r2SCAN run on W7Mo24Ge (Fm-3m) finished: average volume per atom = 15.7 A^3/atom
r2SCAN run on ScPdGe (P-62m) finished: incompressibility = 132 GPa
r2SCAN+rVV10 run on PtTe₇Se₃₂(101̄) surface (P1, triclinic) (remark: may be polar) finished: surface energy per unit area = 0.25 J m-2
r2SCAN0 run on HfO₂ (P4̄3m, cubic), spin-unpolarized finished: calculated Eg^dir = 7.26 eV, density ρ = 10.79 g/cm³ [experiment: HfO2 (phase not stated): smallest direct gap 5.9 eV; HfO2 (tetragonal, P42/nmc): density 10010 kg/m³]